Simulation summary

Q: What does r2SCAN+SOC give for a neutral indium vacancy in MgIr₂In [No. 123] (32-atom cell)?
A: The density of states N(E) averaged over approximately EF ± 0.4 eV is 0.572 states/eV per atom.